Simulation summary

formula & symmetry & functional & remark & net magnetic moment [μB/atom] \\
\hline
Bi$_{8}$Ni$_{12}$O$_{37}$ & No. 195 & r2SCAN meta-GGA & - & 0.03 \\
Mg$_{2}$NiP$_{2}$ & No. 65 & r2SCAN+rVV10 & - & 0.00 \\
FeZrO4 & C2/c & r2SCAN+U & - & 0.00 \\
Si$_{7}$C & No. 215 & r2SCAN meta-GGA & - & 0.00 \\
CuSn$_{2}$O$_{3}$ & No. 14 & r2SCAN+rVV10 & - & 0.00 \\
PdVSe$_{4}$ & No. 164 & r2SCAN meta-GGA & the magnetic order is undecided & 0.20 \\
ZnInTe & No. 38 & r2SCAN+rVV10 & - & 0.00 \\
InVO$_{4}$ & No. 152 & r2SCAN meta-GGA & - & 0.00 \\
NiSi$_{2}$Se$_{5}$F & No. 1 & r2SCAN+rVV10 & - & 0.01 \\
Cu$_{2}$GaGe & No. 11 & r2SCAN meta-GGA & - & 0.00 \\
γ-MoC & - & r2SCAN meta-GGA & - & 0.00 \\
Ca$_{2}$ZrO$_{3}$ & No. 6 & r2SCAN meta-GGA & - & 0.00 \\
CsBiMn4Te3 & Amm2 & HSE06 hybrid DFT & - & 0.00 \\
CuHg$_{2}$NiO$_{4}$ & No. 13 & r2SCAN meta-GGA & - & 0.00 \\
Al4Ge3 & P-4m2 & r2SCAN meta-GGA & - & 0.00 \\
FeAu$_{2}$ & No. 139 & r2SCAN meta-GGA & - & 0.00 \\
BaBiVO$_{5}$ & No. 1 & r2SCAN+rVV10 & - & 0.00 \\
Fe4CoB3 & I4/mcm & DFT (PBEsol) & - & 0.90 \\
CuSi$_{2}$N$_{3}$ & No. 44 & r2SCAN meta-GGA & - & 0.00 \\
GeSe$_{2}$ & No. 33 & r2SCAN+rVV10 & - & 0.00 \\
Rh(BF$_{4}$)F$_{2}$ & No. 140 & r2SCAN meta-GGA & the magnetic order is undecided & 0.30 \\
AgSbTe$_{3}$ & No. 5 & HSE06+D3 & - & 0.00 \\
In$_{2}$F$_{3}$ & No. 12 & r2SCAN+rVV10 & - & 0.00 \\
VPd$_{5}$Se & No. 123 & r2SCAN meta-GGA & - & 0.00 \\
Ga2RuO6 & Pbcn & HSE06 hybrid DFT & the magnetic order is undecided & 0.00 \\
Eu$_{3}$Cu$_{2}$Se$_{4}$ & No. 143 & r2SCAN meta-GGA & the magnetic order is undecided & 2.29 \\
Ta2Bi2O & P1 & r2SCAN+rVV10 & - & 0.00 \\
TiGe3 & C2/c & r2SCAN meta-GGA & - & 0.00 \\
CuMnTeO$_{4}$F$_{2}$ & No. 33 & r2SCAN+U & - & 0.44 \\
NiAs$_{2}$S$_{4}$ & No. 12 & r2SCAN+rVV10 & - & 0.00 \\
Sn3S5 & P63/mmc & r2SCAN+rVV10 & - & 0.00 \\
In$_{2}$B$_{3}$ & No. 202 & r2SCAN meta-GGA & - & 0.00 \\